Experiment gives unstrained Hf3N4 (cubic (c-Hf3N4), I-43d) a band gap of 1.8 eV. According to HISS, c-Hf3N4 (+2.4% uniaxial strain along [111]) has a calculated Eg of 2.5 eV.